Calculated properties

According to HSE06 on r²SCAN geometries, an O atom (bonded to 1 In, 1 Ga and 1 Zn; to 2 In, 1 Ga and 1 Zn without the defect; 3.16 Å from the defect) at interstitial H (charge -1; as H on metal; nearest metals Ga at 1.6 Å, In at 2.0 Å, Ga at 2.9 Å, Ga at 3.1 Å and Ga at 3.1 Å) in amorphous InGaZnO<sub>4</sub> with a low mass density of 5.24 g cm⁻³ (remark: such values missed their lab check; a learned potential made the glass; usually not the lowest form at this charge) has a ¹⁷O NMR quadrupolar coupling parameter C_Q of 3.41 MHz.